Computed values

[PBEsol] RhAlH₆ (R3̄m): lowest optical phonon at the zone centre (negative if imaginary) = -1058 cm⁻¹